Computed values

r2SCAN+rVV10 predicts that vanadium-site Cr (Cr_V) in V2 W1 (Fd-3m, #227) (substituted fraction x = 1/16) (remark: doubtful: it includes the strain energy of another functional's geometry) has a substitution energy of 0.4 eV.
HSE06 predicts that Zn-site Li (Li_Zn) (site 2 of 4) in Be1 Se3 Te2 Zn4 (Imm2, #44) (substituted fraction x = 1/12) (remark: doubtful: it includes the strain energy of another functional's geometry) has a substitution energy of 0.1 eV.
r²SCAN gives Al-site Ge (Ge_Al) (next to 8 Ni) in Al4 Cu1 Ni3 (Pmmm, #47) (substituted fraction x = 1/16) a substitution energy of 1.3 eV.
GGA-PBEsol predicts that Cu substituting for Co in Co2Al3 (I4/mmm) (1 in 10) has a substitution energy of 0.9 eV.